First-principles data

compound; symmetry; method; result
InAl3Sb4; P-43m; PBEsol, with HSE06's band energies; "acoustic phonons' share of the electrons' resistance, to the nearest 5% 5 %; momentum relaxation time of electrons 120 fs; electron mobility from full matrix elements, along the best axis 690 cm²/(V s); size of the Seebeck coefficient with 10¹⁸ electrons per cm³, by that model 320 μV/K; electrons' density-of-states mass on HSE06's bands 0.31 mₑ; weighted electron mobility, the mobility times the density-of-states mass to the power 3/2 120 cm²/(V s)"
Cs₂Ag₂HfS₄; C222, No. 21; PBEsol, with HSE06's band energies; "acoustic phonons' share of the electrons' resistance, to the nearest 5% 0.00 %; momentum relaxation time of electrons 10 fs; electron mobility from full matrix elements, along the best axis 39 cm²/(V s); size of the Seebeck coefficient with 10¹⁸ electrons per cm³, by that model 450 μV/K; electrons' density-of-states mass on HSE06's bands 0.70 mₑ; acoustic phonons' share of the holes' resistance, to the nearest 5% 0.00 %"
InSiO₃; P-31m, No. 162; PBEsol, with HSE06's band energies; "acoustic phonons' share of the electrons' resistance, to the nearest 5% 0.00 %; momentum relaxation time of electrons 34 fs; electron mobility from full matrix elements, along the best axis 210 cm²/(V s); size of the Seebeck coefficient with 10¹⁸ electrons per cm³, by that model 310 μV/K; electrons' density-of-states mass on HSE06's bands 0.36 mₑ; electron mobility in the basal plane, where the crystal is tetragonal, trigonal or hexagonal 140 cm²/(V s)"
CsBaBr₃; R3c, No. 161; PBEsol, with HSE06's band energies; "acoustic phonons' share of the electrons' resistance, to the nearest 5% 5 %; momentum relaxation time of electrons 5 fs; electron mobility from full matrix elements, along the best axis 22 cm²/(V s); size of the Seebeck coefficient with 10¹⁸ electrons per cm³, by that model 380 μV/K; electrons' density-of-states mass on HSE06's bands 0.41 mₑ; acoustic phonons' share of the holes' resistance, to the nearest 5% 10 %"
ordered CdTe₀.₅S₀.₅; I-42d, No. 122; PBEsol, with HSE06's band energies; "acoustic phonons' share of the electrons' resistance, to the nearest 5% 0.00 %; momentum relaxation time of electrons 61 fs; electron mobility from full matrix elements, along the best axis 800 cm²/(V s); size of the Seebeck coefficient with 10¹⁸ electrons per cm³, by that model 210 μV/K; electrons' density-of-states mass on HSE06's bands 0.13 mₑ; electron mobility in the basal plane, where the crystal is tetragonal, trigonal or hexagonal 770 cm²/(V s)"
Ag₂SiSe₃; Cc, No. 9; PBEsol, with HSE06's band energies; "acoustic phonons' share of the electrons' resistance, to the nearest 5% 5 %; momentum relaxation time of electrons 45 fs; electron mobility from full matrix elements, along the best axis 390 cm²/(V s); size of the Seebeck coefficient with 10¹⁸ electrons per cm³, by that model 290 μV/K; electrons' density-of-states mass on HSE06's bands 0.23 mₑ; weighted electron mobility, the mobility times the density-of-states mass to the power 3/2 37 cm²/(V s)"
Mg₂SnSiP₄; I-4, No. 82; PBEsol, with HSE06's band energies; "acoustic phonons' share of the electrons' resistance, to the nearest 5% 15 %; momentum relaxation time of electrons 74 fs; electron mobility from full matrix elements, along the best axis 320 cm²/(V s); size of the Seebeck coefficient with 10¹⁸ electrons per cm³, by that model 350 μV/K; electrons' density-of-states mass on HSE06's bands 0.51 mₑ; electron mobility in the basal plane, where the crystal is tetragonal, trigonal or hexagonal 320 cm²/(V s)"
Cu2InBSe4; I-4; PBEsol, with HSE06's band energies; "acoustic phonons' share of the electrons' resistance, to the nearest 5% 0.00 %; momentum relaxation time of electrons 120 fs; electron mobility from full matrix elements, along the best axis 1400 cm²/(V s); size of the Seebeck coefficient with 10¹⁸ electrons per cm³, by that model 230 μV/K; electrons' density-of-states mass on HSE06's bands 0.14 mₑ; electron mobility in the basal plane, where the crystal is tetragonal, trigonal or hexagonal 1400 cm²/(V s)"
Lu₂CdS₄ thiospinel; -; PBEsol, with HSE06's band energies; "acoustic phonons' share of the electrons' resistance, to the nearest 5% 0.00 %; momentum relaxation time of electrons 26 fs; electron mobility from full matrix elements, along the best axis 160 cm²/(V s); size of the Seebeck coefficient with 10¹⁸ electrons per cm³, by that model 280 μV/K; electrons' density-of-states mass on HSE06's bands 0.26 mₑ; weighted electron mobility, the mobility times the density-of-states mass to the power 3/2 22 cm²/(V s)"
K₃Ag₃As₂; R-3m, No. 166; PBEsol, with HSE06's band energies; "acoustic phonons' share of the electrons' resistance, to the nearest 5% 0.00 %; momentum relaxation time of electrons 22 fs; electron mobility from full matrix elements, along the best axis 190 cm²/(V s); size of the Seebeck coefficient with 10¹⁸ electrons per cm³, by that model 380 μV/K; electrons' density-of-states mass on HSE06's bands 0.43 mₑ; electron mobility in the basal plane, where the crystal is tetragonal, trigonal or hexagonal 190 cm²/(V s)"
K4BeAs2; R-3m; PBEsol, with HSE06's band energies; "acoustic phonons' share of the electrons' resistance, to the nearest 5% 0.00 %; momentum relaxation time of electrons 16 fs; electron mobility from full matrix elements, along the best axis 99 cm²/(V s); size of the Seebeck coefficient with 10¹⁸ electrons per cm³, by that model 330 μV/K; electrons' density-of-states mass on HSE06's bands 0.28 mₑ; electron mobility in the basal plane, where the crystal is tetragonal, trigonal or hexagonal 99 cm²/(V s)"
Ag₂CdSiSeS₃; Cm, No. 8; PBEsol, with HSE06's band energies; "acoustic phonons' share of the electrons' resistance, to the nearest 5% 5 %; momentum relaxation time of electrons 41 fs; electron mobility from full matrix elements, along the best axis 340 cm²/(V s); size of the Seebeck coefficient with 10¹⁸ electrons per cm³, by that model 270 μV/K; electrons' density-of-states mass on HSE06's bands 0.21 mₑ; weighted electron mobility, the mobility times the density-of-states mass to the power 3/2 31 cm²/(V s)"